Calculated properties

Y2IrNiAl (space group Imm2) was studied in HSE06 (remark: doubtful: it includes the strain energy of another functional's geometry), where its E_form equals -0.8 eV atom⁻¹.

Within HSE06, the (010) face of monoclinic Cl₆RbV (space group C2/m) (10.3 Å thin film) (remark: doubtful: it includes the strain energy of another functional's geometry) is found to have an E_surf of 0.0 J m⁻².